DFT (r2SCAN) predicts that neutral antisite iron on the lithium sublattice (Fe_Li) in LiAc2FeO6 (space group Fm-3m) (40 atoms per supercell) (remark: not the ground state) has a net spin magnetisation per cell of 17 μB and a largest on-site spin moment of 3.040 μB.
DFT (LDA) gives a neutral nitrogen interstitial defect (N_i) in CrAl7 (space group Fm-3m) (32 atoms per supercell) (remark: doubtful) a net spin magnetisation per cell of 10.65 μB.
OFR2 predicts that a neutral In vacancy (site 2 of 7) in In7GaSe4S4 (space group P1) (32-atom cell) (remark: doubtful) has a net spin magnetisation per cell of 0.339 μB and a largest on-site spin moment of 0.070 μB.
DFT (LDA) predicts that phosphorus incorporated on the oxygen sublattice (P_O) (site 15 of 15) in Al10Ge2O19 (space group Cmc21) (1 in every 38 substituted) (remark: doubtful: the moment doesn't fit the electron count, so bands are partly filled on this k-mesh) has a net spin magnetisation per cell of 0.500 μB and a largest on-site spin moment of 0.158 μB.
DFT (r2SCAN) predicts that a neutral vacancy on the oxygen sublattice (v_O) (next to 5 Mg and 1 V) in CaMg6VO8 (space group P4/mmm) (32 atoms per supercell) has a net spin magnetisation per cell of 6 μB and a largest on-site spin moment of 2.368 μB.
DFT-PBEsol predicts that a neutral lithium interstitial defect (Li_i) in Ba2UCu2S5 (space group C2/m) (30 atoms per supercell) has a net spin magnetisation per cell of 7 μB and a largest on-site spin moment of 1.914 μB.
DFT-PBEsol gives a neutral Sc vacancy in SrSc2O4 (space group Cmcm) (42-atom cell) a net spin magnetisation per cell of 2.999 μB and a largest on-site spin moment of 0.504 μB.
N12 predicts that the neutral oxygen self-interstitial (O_i) in Li2CrO2F (space group P-3m1) (24 atoms per supercell) (remark: not the ground state) has a net spin magnetisation per cell of 12 μB and a largest on-site spin moment of 2.744 μB.
BLYP predicts that carbon incorporated on the oxygen sublattice (C_O) (next to 1 In and 2 Ta) in wolframite InTaO4 (1 in every 16 substituted) has a net spin magnetisation per cell of 1.999 μB and a largest on-site spin moment of 0.764 μB.
r2SCAN+D3(BJ) predicts that a neutral I-on-Te antisite (next to 1 Cr and 2 Te) in CrTe2I (space group C2/m) (24-atom cell) (remark: doubtful: the moment doesn't fit the electron count, so bands are partly filled on this k-mesh) has a net spin magnetisation per cell of 16.26 μB and a largest on-site spin moment of 3.289 μB.
DFT (LDA) predicts that the neutral rubidium self-interstitial (Rb_i) in Rb2MnI6 (space group Fm-3m) (36 atoms per supercell) has a net spin magnetisation per cell of 13 μB and a largest on-site spin moment of 3.515 μB.
r2SCAN+D3(BJ)-ATM predicts that a neutral vacancy on the cadmium sublattice (V_Cd) (site 5 of 6) in Cd2SeTe (space group Pmm2) (24 atoms per supercell) (remark: doubtful) has a net spin magnetisation per cell of 0.296 μB and a largest on-site spin moment of 0.041 μB.
DFT-PBEsol gives chromium incorporated on the copper sublattice (Cr_Cu) in stannite Cu2ZnGeS4 (space group I-42m) (1 in every 10 substituted) a net spin magnetisation per cell of 4.926 μB and a largest on-site spin moment of 3.457 μB.
hybrid DFT (HSE06) predicts that chlorine incorporated on the selenium sublattice (Cl_Se) in Cd8SeTe7 (space group P3m1) (1 in every 4 substituted) (remark: doubtful) has a net spin magnetisation per cell of 0.000 μB and a largest on-site spin moment of 0.000 μB.
r2SCAN+rVV10 predicts that Pd substituting for Ru in Ru2Co (space group P-3m1) (1 in 18) (remark: doubtful) has a net spin magnetisation per cell of 20.68 μB.
DFT-PBEsol gives a neutral Zn vacancy in Mg2Cd2ZnTe5 (space group I-4m2) (50-atom cell) (remark: doubtful) a net spin magnetisation per cell of 0.461 μB and a largest on-site spin moment of 0.047 μB.